Calculated properties

| crystal | space group | system | method | volume [Å³/atom] |
|---|---|---|---|---|
| Cu4CdZnSn2S8 | P-42m | -1% biaxial strain in the (001) plane | PET-MAD-S 1.6 (machine-learned potential) | 20.4 |